{"compound": "amorphous SiO₂ surface with 4.1 OH groups per nm²", "system": "band of the N-C stretch of CH3 bonded to N (mixed with the C-C stretch of CH3 bonded to C; the lower in wavenumber of 2 such; one mode per cell) at the reacting site before the step (O)2Hf(NEtMe)2* + H2O → (O)2Hf(NEtMe)(OH)* + HNEtMe (earlier: Hf(NEtMe)4 binds at O-H and loses NEtMe as HNEtMe, then the grafted group loses NEtMe as HNEtMe to another O-H), 1.5 nm² cell", "method": "PBEsol", "remark": "such values missed their lab check in r2SCAN+rVV10; one small patch, and a learned potential made the glass", "harmonic vibrational wavenumber ν̃ [1/cm]": 992}